ωB97M-V/C-PCM//B3LYP-D4 predicts that the H2O2-induced oxidation in water of the Si–Ge linkage in a SiH2F–GeH3 cluster representing SiGe (3 additional explicit water molecules, 1 M etchant, stepwise oxidation) (remark: this method missed its lab check) has a free energy of the pre-reaction complex with respect to the isolated reactants at 25 °C of 23.2 kJ mol⁻¹, a Gibbs energy change at 25 °C on going from the separated reactants to transition state 1 (Si-O formation accompanied by 2 H transfers) of 57.5 kJ mol⁻¹, a G_rel of the intermediate (adduct, 25 °C, separated reactants as reference) of 53.3 kJ mol⁻¹, a Gibbs energy of the second transition state relative to the separated reactants (Ge-O forms, Si-Ge breaks, O-O breaks and 2 H transfers, 25 °C) of 90.6 kJ/mol and a product-complex free energy at 25 °C, referenced to the free reactants of -429.2 kJ mol⁻¹.
ωB97M-V/C-PCM//B3LYP-D4 gives the aqueous oxidation of the Si-Ge bond of SiF3-GeH3 (a cluster model of SiGe) by HO2⁻ (3 further explicit waters, etchant at 1 mol/L, multistep oxidation) (remark: this method missed its lab check) a free energy of the pre-reaction complex with respect to the isolated reactants at 25 °C of 17.0 kJ mol⁻¹, a G_rel of the intermediate (adduct, 25 °C, separated reactants as reference) of -65.6 kJ mol⁻¹, a Gibbs free energy of TS2 (Ge–O bond formation, Si–Ge and O–O bond cleavage, H transfer) relative to the separated reactants at 25 °C of -22.8 kJ mol⁻¹ and a product-complex free energy at 25 °C, referenced to the free reactants of -534.2 kJ mol⁻¹.
LC-ωPBE-D3(BJ)/SMD//B3LYP-D4 gives the aqueous cleavage of the Si-O bond of Si(OSiH3)2(CH3)-OSiH3 (a cluster model of a low-k organosilicate) by water (helped by F⁻) (3 added explicit waters, c(etchant) = 1 mol/L, along the associative path) (remark: this method missed its lab check) a free energy of the pre-reaction complex with respect to the isolated reactants at 25 °C of 31.4 kJ mol⁻¹, a ΔG_TS1 relative to the sum of the isolated reactants (Si–O bond making, T = 25 °C) of 75.2 kJ mol⁻¹, a G_rel of the intermediate (adduct, 25 °C, separated reactants as reference) of 69.5 kJ mol⁻¹, a Gibbs free energy ΔG at 25 °C of the second transition state, in which the Si–O bond breaks and H is transferred, referenced to infinitely separated reactants of 109.9 kJ mol⁻¹ and a product-complex free energy at 25 °C, referenced to the free reactants of 23.3 kJ mol⁻¹.
LC-ωPBE-D3(BJ)/SMD//B3LYP-D4 predicts that the aqueous cleavage of the Si-N bond of Si(NH2)2(OH)-NHSiH3 (a cluster model of silicon nitride) by HF (3 further explicit waters, etchant at 1 mol/L, associative path) (remark: this method missed its lab check) has a free energy of the pre-reaction complex with respect to the isolated reactants at 25 °C of -8.2 kJ mol⁻¹, a ΔG_TS1 relative to the sum of the isolated reactants (Si–O bond making, T = 25 °C) of 17.2 kJ mol⁻¹, a Gibbs free energy of the first intermediate (adduct) relative to the separated reactants at 25 °C of -4.2 kJ mol⁻¹, a Gibbs free energy change from the separated reactants to the second intermediate, an adduct, at 25 °C of -12.2 kJ mol⁻¹, a ΔG(TS3, 3 H transfers) vs. separated reactants at 25 °C of 7.6 kJ mol⁻¹ and an Int3 adduct free energy vs. free reactants (25 °C) of -52.9 kJ mol⁻¹.
ωB97M-V/C-PCM//B3LYP-D4 gives the aqueous cleavage of the Si-As bond of SiH2(OH)-AsH2 (a cluster model of arsenic-doped silicon) by F⁻ (3 further explicit waters, etchant at 1 mol/L, associative path) (remark: this method missed its lab check) a free energy of the pre-reaction complex with respect to the isolated reactants at 25 °C of 20.1 kJ mol⁻¹, a ΔG_TS1 relative to the sum of the isolated reactants (Si–F bond making, T = 25 °C) of 36.3 kJ mol⁻¹, a Gibbs free energy of the first intermediate (adduct) relative to the separated reactants at 25 °C of 11.6 kJ mol⁻¹, a ΔG(isolated reactants → transition state 2) for cleavage of the Si–As bond at 25 °C of 15.4 kJ mol⁻¹, a G(INT2) − G(separated reactants) at 25 °C (bond broken, new group on the center) of 3.5 kJ mol⁻¹ and a TS3 free energy referenced to the free reactants (H transfer, 25 °C) of 9.4 kJ mol⁻¹.
ωB97M-V/C-PCM//B3LYP-D4 predicts that the aqueous cleavage of the Si-Si bond of SiH3-SiH3 (a cluster model of silicon) by H3PO4 (3 further explicit waters, etchant at 1 mol/L, direct path with no adduct) (remark: this method missed its lab check) has a free energy of the pre-reaction complex with respect to the isolated reactants at 25 °C of 37.2 kJ mol⁻¹, a Gibbs energy at 25 °C of the activated complex (forming Si···O, breaking Si···Si, transfer of 2 H) minus that of the isolated reactants of 136.8 kJ mol⁻¹ and a product-complex free energy at 25 °C, referenced to the free reactants of -55.3 kJ mol⁻¹.
ωB97M-V/SMD//B3LYP-D4 predicts that the aqueous oxidation of the Si-Si bond of SiH(OSiH3)(SiH3)-SiH3 (a cluster model of silicon's native oxide) by peracetic acid (3 additional explicit water molecules, 1 M etchant, stepwise oxidation) (remark: this method missed its lab check) has a free energy of the pre-reaction complex with respect to the isolated reactants at 25 °C of 25.1 kJ mol⁻¹, a Gibbs energy change at 25 °C on going from the separated reactants to transition state 1 (Si-O formation accompanied by 2 H transfers) of 64.6 kJ mol⁻¹, a G_rel of the intermediate (adduct, 25 °C, separated reactants as reference) of 56.6 kJ mol⁻¹, a G(TS2) − G(separated reactants) at 25 °C (TS2: Si–O formation, Si–Si and O–O cleavage) of 87.6 kJ mol⁻¹ and a product-complex free energy at 25 °C, referenced to the free reactants of -505.9 kJ mol⁻¹.
ωB97M-V/C-PCM//B3LYP-D4 gives the aqueous cleavage of the Si-O bond of SiF2-O in the ring SiF2O(SiH2O)4 (a cluster model of SiO2) by HF (3 added explicit waters, c(etchant) = 1 mol/L, along the associative path) (remark: this method missed its lab check) a free energy of the pre-reaction complex with respect to the isolated reactants at 25 °C of 28.2 kJ mol⁻¹, a first transition-state free energy with respect to infinitely separated reactants (silicon–fluorine bond formation and hydrogen transfer, 25 °C) of 44.9 kJ mol⁻¹, a G_rel of the intermediate (adduct, 25 °C, separated reactants as reference) of 33.8 kJ mol⁻¹, a Gibbs free energy ΔG at 25 °C of the second transition state, in which the Si–O bond breaks and H is transferred, referenced to infinitely separated reactants of 47.2 kJ mol⁻¹ and a product-complex free energy at 25 °C, referenced to the free reactants of 45.8 kJ mol⁻¹.
ωB97M-V/C-PCM//B3LYP-D4 gives the aqueous cleavage of the Ga-O bond of Ga(OH)2(H2O)-OZn(OH)(H2O)2 (a cluster model of an oxide of In, Ga, Zn or Sn, such as IGZO or ITO) by HF2⁻ (pathway with the entering group first bound to the metal, at 1 M etchant with 3 more explicit waters) (remark: this method missed its lab check; includes the metal's uptake of water; the metal may hold too few waters; forms with a further bridge, which can be much lower, were left out) a free energy of the pre-reaction complex with respect to the isolated reactants at 25 °C of -26.0 kJ mol⁻¹, a ΔG_TS1 relative to the sum of the isolated reactants (Ga–F bond making, T = 25 °C) of -12.8 kJ mol⁻¹, a ΔG(INT) relative to isolated reactants (bond unbroken, new metal-bound group other than H₂O, T = 25 °C) of -20.6 kJ mol⁻¹, a ΔG(isolated reactants → transition state 2) for cleavage of the Ga–O bond at 25 °C of -4.6 kJ mol⁻¹ and a product-complex free energy at 25 °C, referenced to the free reactants of -11.9 kJ mol⁻¹.
ωB97M-V/SMD//B3LYP-D4 predicts that Si nitride Si-N scission by H3PO4 (Si(NH2)3-NHSi(OH)3 cluster, aqueous phase) (3 added explicit waters, c(etchant) = 1 mol/L, along the associative path) (remark: this method missed its lab check) has a free energy of the pre-reaction complex with respect to the isolated reactants at 25 °C of -20.8 kJ mol⁻¹, a first transition-state free energy with respect to infinitely separated reactants (silicon–oxygen bond formation and hydrogen transfer, 25 °C) of 3.1 kJ mol⁻¹, a Gibbs free energy of the first intermediate (adduct) relative to the separated reactants at 25 °C of -81.6 kJ mol⁻¹, a relative free energy of the second transition structure (H transfer) at 25 °C, with the sum of the isolated reactants set to zero of -25.3 kJ mol⁻¹, a Gibbs free energy change from the separated reactants to the second intermediate, an adduct, at 25 °C of -43.3 kJ mol⁻¹ and an Int3 adduct free energy vs. free reactants (25 °C) of -53.3 kJ mol⁻¹.
ωB97M-V/SMD//B3LYP-D4 gives the aqueous oxidation of the Si-H bond of Si(OH)-H on an edge of a ten-atom cage cut from silicon and capped with H, as on a (100) face (a cluster model of silicon) by H2O2 (3 additional explicit water molecules, 1 M etchant, stepwise oxidation) (remark: this method missed its lab check) a free energy of the pre-reaction complex with respect to the isolated reactants at 25 °C of 22.9 kJ mol⁻¹, a G_rel of the intermediate (adduct, 25 °C, separated reactants as reference) of 74.1 kJ mol⁻¹, a Gibbs energy at 25 °C of the second activated complex (formation of H–O, scission of Si–H and O–O, transfer of hydrogen) taking the separated reactants as zero of 121.1 kJ mol⁻¹ and a product-complex free energy at 25 °C, referenced to the free reactants of -420.4 kJ mol⁻¹.
PBE0-D3(BJ)/SMD//B3LYP-D4 predicts that the HF2⁻-induced splitting of the Si–N bond of the water-solvated silicon nitride cluster Si(NH2)F2-N(SiH3)2 (3 added explicit waters, c(etchant) = 1 mol/L, along the associative path) (remark: this method missed its lab check) has a free energy of the pre-reaction complex with respect to the isolated reactants at 25 °C of 27.9 kJ mol⁻¹, a ΔG_TS1 relative to the sum of the isolated reactants (Si–F bond making, T = 25 °C) of 39.2 kJ mol⁻¹, a Gibbs free energy of the first intermediate (adduct) relative to the separated reactants at 25 °C of -1.4 kJ mol⁻¹, a TS2 free energy vs. free reactants (2 H transfers, 25 °C) of 5.6 kJ mol⁻¹, a Gibbs free energy change from the separated reactants to the second intermediate, an adduct, at 25 °C of -25.8 kJ mol⁻¹ and a Gibbs energy ΔG of transition state 3 (silicon–oxygen bond formation) at 25 °C with respect to the reactants at infinite separation of -1.0 kJ mol⁻¹.